Formula & Symmetry & System & Functional & Remark & Result \\
\hline
cubic BAs & F-43m & C on B's site, charge +1, no free-carrier scattering, 1e20 defects/cm³ & HSE06 (partly with r2SCAN force constants) + T-matrix and Boltzmann transport & the same calculation in r2SCAN missed its lab check on dopants that give free carriers & lattice thermal conductivity κ_L at 300 K in the mass-only approximation for defect scattering 1620 W m⁻¹ K⁻¹; LTC at 300 K with the defect modelled solely by changes in interatomic force constants 766 W m⁻¹ K⁻¹ \\
ZnInGaO4 & R3m & S_O, orientational average, 1×10²⁰ cm⁻³ neutral defects on Ga1Zn3-coordinated oxygen sites of the ordered structure & r2SCAN + T-matrix and Boltzmann transport & this method missed its lab check; the real, disordered material conducts heat much less well & κ_lat at 300 K with boundary scattering (L = 20 nm) 5.20 W m⁻¹ K⁻¹; κ_lat at 300 K with boundary scattering (L = 100 nm) 8.87 W m⁻¹ K⁻¹; κ_lat at 300 K with boundary scattering (L = 1000 nm) 15.0 W m⁻¹ K⁻¹ \\
MgO & Fm-3m & Sn on Mg's site, charge +2, no free-carrier scattering, 1e20 defects/cm³ & r2SCAN + T-matrix and Boltzmann transport & this method missed its lab check on dopants that give free carriers & lattice thermal conductivity κ_L at 300 K in the mass-only approximation for defect scattering 43.6 W m⁻¹ K⁻¹ \\
beta-Si3N4 & P63/m & Al on Si's site, charge -1, no free-carrier scattering, averaged over directions & r2SCAN + T-matrix and Boltzmann transport & this method missed its lab check on dopants that give free carriers; the defect's scattering is probably a little low; this method makes the pure crystal's conductivity far too high & lattice thermal conductivity κ_L (300 K, 1e17 defects/cm³) 205 W m⁻¹ K⁻¹; lattice thermal conductivity κ_L (300 K, 1e18 defects/cm³) 204 W m⁻¹ K⁻¹; lattice thermal conductivity at 300 K for a defect concentration of 1 × 10¹⁹ cm⁻³ 199 W m⁻¹ K⁻¹; lattice thermal conductivity κ_L (300 K, 1e20 defects/cm³) 164 W m⁻¹ K⁻¹; phononic thermal conductivity at 300 K with 1 × 10²¹ defects per cubic centimetre 90.6 W m⁻¹ K⁻¹ \\
alpha-GaN & - & Mg_Ga, defects of charge -1, no scattering by free electrons or holes, mean over crystal directions & HSE06 (partly with r2SCAN force constants) + T-matrix and Boltzmann transport & the same calculation in r2SCAN missed its lab check on dopants that give free carriers; the defect's scattering is probably a little low & lattice thermal conductivity κ_L (300 K, 1e17 defects/cm³) 238 W m⁻¹ K⁻¹; lattice thermal conductivity κ_L (300 K, 1e18 defects/cm³) 237 W m⁻¹ K⁻¹; lattice thermal conductivity at 300 K for a defect concentration of 1 × 10¹⁹ cm⁻³ 225 W m⁻¹ K⁻¹; lattice thermal conductivity κ_L (300 K, 1e20 defects/cm³) 169 W m⁻¹ K⁻¹; phononic thermal conductivity at 300 K with 1 × 10²¹ defects per cubic centimetre 78.2 W m⁻¹ K⁻¹ \\
α-Al2O3 & R-3c & W_Al, q = +3, defect density 1×10²⁰ cm⁻³, without phonon-carrier scattering, orientational average & PBEsol (partly with r2SCAN force constants) + T-matrix and Boltzmann transport & the same calculation in r2SCAN missed its lab check on dopants that give free carriers; the defect's scattering is probably a little low & κ_lat at 300 K with boundary scattering (L = 20 nm) 9.42 W m⁻¹ K⁻¹; κ_lat at 300 K with boundary scattering (L = 100 nm) 13.5 W m⁻¹ K⁻¹; κ_lat at 300 K with boundary scattering (L = 1000 nm) 18.2 W m⁻¹ K⁻¹ \\
diamond cubic Si & Fd-3m & As on Si's site, charge +1, no free-carrier scattering & PBEsol (partly with r2SCAN force constants) + T-matrix and Boltzmann transport & the same calculation in r2SCAN missed its lab check on dopants that give free carriers & lattice thermal conductivity κ_L (300 K, 1e17 defects/cm³) 131 W m⁻¹ K⁻¹; lattice thermal conductivity κ_L (300 K, 1e18 defects/cm³) 130 W m⁻¹ K⁻¹; lattice thermal conductivity at 300 K for a defect concentration of 1 × 10¹⁹ cm⁻³ 120 W m⁻¹ K⁻¹; lattice thermal conductivity κ_L (300 K, 1e20 defects/cm³) 85.1 W m⁻¹ K⁻¹; phononic thermal conductivity at 300 K with 1 × 10²¹ defects per cubic centimetre 38.1 W m⁻¹ K⁻¹ \\
3C-SiC & - & Ti_Si, zero net charge & PBEsol (partly with r2SCAN force constants) + T-matrix and Boltzmann transport & the same calculation in r2SCAN missed its lab check; may not be converged in the phonon mesh; from a small supercell, whose images affect the defect strongly & lattice thermal conductivity κ_L (300 K, 1e17 defects/cm³) 482 W m⁻¹ K⁻¹; lattice thermal conductivity κ_L (300 K, 1e18 defects/cm³) 474 W m⁻¹ K⁻¹; lattice thermal conductivity at 300 K for a defect concentration of 1 × 10¹⁹ cm⁻³ 417 W m⁻¹ K⁻¹; lattice thermal conductivity κ_L (300 K, 1e20 defects/cm³) 259 W m⁻¹ K⁻¹; phononic thermal conductivity at 300 K with 1 × 10²¹ defects per cubic centimetre 117 W m⁻¹ K⁻¹ \\
zinc-blende InP & F-43m & Cl on P's site, charge +2, no free-carrier scattering & HSE06 (partly with r2SCAN force constants) + T-matrix and Boltzmann transport & the same calculation in r2SCAN missed its lab check on dopants that give free carriers; the defect's scattering is probably a little low & lattice thermal conductivity κ_L (300 K, 1e17 defects/cm³) 70.6 W m⁻¹ K⁻¹; lattice thermal conductivity κ_L (300 K, 1e18 defects/cm³) 63.4 W m⁻¹ K⁻¹; lattice thermal conductivity at 300 K for a defect concentration of 1 × 10¹⁹ cm⁻³ 42.0 W m⁻¹ K⁻¹; lattice thermal conductivity κ_L (300 K, 1e20 defects/cm³) 20.6 W m⁻¹ K⁻¹; phononic thermal conductivity at 300 K with 1 × 10²¹ defects per cubic centimetre 9.12 W m⁻¹ K⁻¹ \\
wurtzite AlN & - & As_Al, q = +2, defect density 1×10²⁰ cm⁻³, without phonon-carrier scattering, orientational average & r2SCAN + T-matrix and Boltzmann transport & this method missed its lab check on dopants that give free carriers; the defect's scattering is probably a little low & LTC at 300 K with the defect modelled solely by changes in interatomic force constants 284 W m⁻¹ K⁻¹ \\
zinc-blende AlP & F-43m & O on P's site, charge -1, O relaxed off the site, no free-carrier scattering, 1e20 defects/cm³ & HSE06 (partly with r2SCAN force constants) + T-matrix and Boltzmann transport & the same calculation in r2SCAN missed its lab check on dopants that give free carriers; the defect's scattering is probably a little low & LTC at 300 K with the defect modelled solely by changes in interatomic force constants 45.8 W m⁻¹ K⁻¹ \\
wurtzite InN & P63mc & V_In, q = -3, defect density 1×10²⁰ cm⁻³, without phonon-carrier scattering, orientational average & PBEsol (partly with r2SCAN force constants) + T-matrix and Boltzmann transport & the same calculation in r2SCAN missed its lab check on dopants that give free carriers; the defect's scattering is probably a little low; the host's gap nearly or wholly closes in this functional; a lower structure may have been missed; this charge state may not be the stable one & κ_lat at 300 K with boundary scattering (L = 20 nm) 7.26 W m⁻¹ K⁻¹; κ_lat at 300 K with boundary scattering (L = 100 nm) 12.5 W m⁻¹ K⁻¹; κ_lat at 300 K with boundary scattering (L = 1000 nm) 19.7 W m⁻¹ K⁻¹ \\